First-principles data

We ran r²SCAN+U on monoclinic SrLaFeRuO₆ (Pc) and found that its modulus of elasticity in shear is 74.3 GPa, its Young's modulus is 196 GPa, its Poisson's ratio ν is 0.32, its mass density is 6.52 g/cm^3, its incompressibility K is 177 GPa and its universal anisotropy index A^U is 0.15.
We ran r2SCAN on orthorhombic Cu₄Au₁₁Zn₉ (Cmmm) and found that its average Bader volume per Cu atom is 12.1 Å^3, its average Bader volume per Au atom is 19.5 Å^3 and its average Bader volume per Zn atom is 11.5 Å^3.
When NiPt2Te4 (C2/m) is calculated with r2SCAN, the Ni 3d PDOS per atom integrated over occupied states is 8.9, the Ni 3d-band center vs. EF (occupied states) is -1.74 eV, the Pt 5d PDOS per atom integrated over occupied states is 8.8, the Pt 5d-band center vs. EF (occupied states) is -4.02 eV, the Te 5s PDOS per atom integrated over occupied states is 1.9 and the Te 5s-band center vs. EF (occupied states) is -12.19 eV.
When orthorhombic Mg₂AlO₂(BO₃) (Pbam) is calculated with r2SCAN, the average Bader volume per Mg atom is 4.4 Å^3, the average Bader volume per Al atom is 3.3 Å^3, the average Bader volume per B atom is 1.5 Å^3 and the average Bader volume per O atom is 13.4 Å^3.
When tetragonal AgCu₂TaSe₄ (P4̄2m) is calculated with r²SCAN+rVV10, the bulk modulus B0 is 34 GPa.
We ran r2SCAN on NaTlZnF6 (P-31c) and found that its effective mass of holes in the a–b plane is 26 m_e.
We ran r2SCAN on tetragonal NbV₂Fe₃ (P4/mmm) and found that its volume-normalized absorption cross section of a small nanosphere in water (400–700 nm) is 11 μm²/μm³ and its volume-normalized absorption cross section of a small nanosphere in water (700–1350 nm) is 4.7 μm²/μm³.
When orthorhombic Sr₂F₅ (Ibam) is calculated with r2SCAN, the dNN(F–F) is 2.34 Å and the distance between the nearest strontium and fluorine atoms is 2.46 Å.
We ran r2SCAN on orthorhombic Mg₂Ag₅Ga (Pbam) and found that its volume-normalized absorption cross section of a small nanosphere in water (400–700 nm) is 16 μm²/μm³ and its volume-normalized absorption cross section of a small nanosphere in water (700–1350 nm) is 2.4 μm²/μm³.
When triclinic C₆H₂₈As₄N₂O₂₀Zn₄ (P1̄) is calculated with r²SCAN + spin-orbit coupling, the energy separation of the spin-split valence bands is 0.00 meV, the linear-in-k valence-band spin-splitting parameter is 0.00 eV Å, the spin-orbit-induced spin splitting in the conduction band is 0.00 meV and the conduction band spin splitting parameter αc is 0.00 eV Å.
When cubic ZrNi₂ (Fd3̄m) is calculated with r2SCAN, the volume-normalized absorption cross section of a small nanosphere in water (400–700 nm) is 13 μm²/μm³ and the volume-normalized absorption cross section of a small nanosphere in water (700–1350 nm) is 2.7 μm²/μm³.
When tetragonal Sr₃Mn₂O₇ (I4/mmm) is calculated with r²SCAN+U, the effective mass of electrons is 0.42 m_e.
When Na2SrPuF8 (I-4m2) is calculated with r2SCAN, the magnetic moment on the plutonium atom is 3.59 μ_B.
When tetragonal MnCo₅Al₄ (P4/mmm) is calculated with r2SCAN, the magnetization is 0.49 T and the spin polarization at the Fermi level is 40 %.
When monoclinic ZnV₂O₆ (C2/c) is calculated with r2SCAN, the Bader partial charge averaged over Zn sites is 1.48 e, the Bader partial charge averaged over V sites is 2.30 e and the Bader partial charge averaged over O sites is -1.01 e.
We ran r²SCAN+U on MgNi2(SeO3)2Cl2 (C2/m) and found that its net spin moment is 0.00 μB/atom.